DFT results

* Hg4MgZnSeTe5 (space group Cm): HSE06 hole effective mass mh* harmonically averaged over directions 0.130 mₑ, energy of mixing ΔE_mix (reference states: Hg4Zn2SeTe5 and Hg4Mg2SeTe5, both in space group Cm) -9.732 meV/atom
* BaSrGa4O8 (space group P-31m, trigonal): EV93 (remark: doubtful) hole effective mass mh* harmonically averaged over directions 3.348 mₑ